Computed values

Compound; Space group; Case; Theory; Remark; Result
NbW2Mo4; Fmmm; (100) surface, 4.7 Å film; PBEsol+DMFT; -; theoretical band gap 0.00 eV
ordered ZrIn0.5Al0.5; P4/mmm, #123; -; r2SCAN+SOC; -; density of states within about 0.4 eV of the Fermi level 0.625 states/eV per atom
Ba2AuO2Br(11-20) slab; R-3m, #166; 8.6-Å-thick slab; SCAN+rVV10; doubtful: it includes the strain energy of another functional's geometry; surface energy 0.59 J/m2
CrP2; C2/m; (100) surface, 7.1 Å film; HSE06; -; theoretical band gap 0.00 eV